Simulation summary

ordered Hf0.5Ti0.5Ge2 (space group No. 38) by r2SCAN -> ħω_p (intraband, unscreened) 3.01 eV, minimum unscreened ħω_p over polarizations 1.92 eV, lowest plasmon excitation energy 18.34 eV, solar absorptivity of the opaque material 43 %, T_lum (film thickness 10 nm) 16 %, width of the hyperbolic region 0.00 eV
Sc4SbTe3 (space group No. 139) by r2SCAN+rVV10 -> mean atoms-in-molecules (AIM) charge on Sc 1.53 e, mean atoms-in-molecules (AIM) charge on Sb -1.76 e, mean atoms-in-molecules (AIM) charge on Te -1.46 e